First-principles data

harmonic transition-state theory on optB88-vdW//rev-vdW-DF2 predicts that hfac* → CF3C(O)CC(CF3)O* + H* on the Rh(100) surface (hfac: hexafluoroacetylacetonate) (remark: the same calculation in rev-vdW-DF2 missed its lab check on barriers) has a log10 of the rate constant of the forward reaction in s⁻¹ at 200 °C of 7.4, a log10 of the rate constant of the forward reaction in s⁻¹ at 300 °C of 8.4, a log10 of the rate constant of the forward reaction in s⁻¹ at 400 °C of 9.1 and a lg(k_rev/s⁻¹) at 300 °C, site-normalised, unit coverages of 5.2.
PBEsol + Landauer transport predicts that S at the Σ3 (111)[1-10] symmetric tilt grain boundary in bcc W (interstitial, 5.75 solute atoms per nm²) (remark: the same calculation in r2SCAN missed its lab check on pure metals' clean boundaries; the solute changed the boundary's structure; the functionals differ widely on the added resistance; may not be converged) has a change in specific resistance relative to the clean grain boundary of 0.21 fΩ m², an AR of 1.62 fΩ m², an average probability of electron reflection of 60.2 % and a Landauer–Büttiker conductance per unit area of 0.3707 ×10¹⁵ S/m².
r²SCAN ΔSCF on HSE06 geometries predicts that a Hf atom (bonded to 1 H at 1.82 Å and 5 O at 1.95 to 2.69 Å; bonded to the added H; 2.6 Å into the amorphous Hf0.5Zr0.5O2 from the SiO2/Hf0.5Zr0.5O2 interface nearest the channel's lower face) at interstitial H (charge -1; 1.6 Å into the amorphous Hf0.5Zr0.5O2 from the SiO2/Hf0.5Zr0.5O2 interface nearest the channel's lower face) in a stack of Hf0.5Zr0.5O2/SiO2/Si(001) (remark: atoms' shifts narrowly missed their lab check; one small model of the interface; includes a wider rearrangement of the stack; without the defect, a final state kept from drawing electrons into an empty level; a final state kept from drawing electrons into an empty level; the frozen core made Hf's shifts 21% too large in test molecules) has an EB(Hf 4f, with defect) − EB(Hf 4f, same atom without defect) of -0.63 eV.
LAK ΔSCF on r²SCAN geometries gives an O atom (neighbours Ga at 1.82 Å (which has 4 O), Zn at 1.94 Å (4 O), In at 2.07 Å (5 O)) in a-InGaZnO4 obtained at a quenching rate of 3 K ps⁻¹ (non-defective cell, melt-quench realization 6) (remark: not checked against measurements; a learned potential made the glass) a XPS chemical shift ΔEb of the O 1s level relative to its mean in the defect-free film of -0.09 eV.
rev-vdW-DF2 gives the transition state for diffusion of H into the Mo(100) surface (1.3 H atoms/nm², between its most stable site on the surface and that up to 2.15 Å deep) a largest atomic displacement in the host lattice of 0.34 Å and a lattice distortion energy of the host of 0.33 eV.
PBEsol + non-self-consistent spin-orbit coupling on rescaled r²SCAN geometries predicts that a freestanding 0.64 nm thick membrane with (100) surface orientation, made of W2N (#141) (3-layer slab) has a N(EF) of 0.734 states/(eV atom).
r²SCAN+rVV10 predicts that a neutral As atom on N's site in clean AlN(11-20) (1.07 nm² cell) (remark: its k-points omit Γ, so the gap may be too wide) has an E_HOMO of the slab with As in the top atomic layer, referenced to the vacuum level of -6.00 eV, a bottom of the unoccupied states of the slab with As in the outermost layer, relative to the vacuum level of -2.33 eV, a slab HOMO vs. E_vac with arsenic in the second atomic layer of -5.29 eV and a bottom of the unoccupied states of the slab with As in the second atomic layer, relative to the vacuum level of -2.21 eV.
RPBE-D3//r²SCAN+rVV10 predicts that CF2 on bare (unpassivated) zincblende ZnS(110) (undissociated, 0.82 molecules/nm²) (remark: the same calculation in r2SCAN+rVV10 missed its lab check; a bond of the surface opens) has an adsorption energy E_ads (negative = exothermic) of -0.70 eV.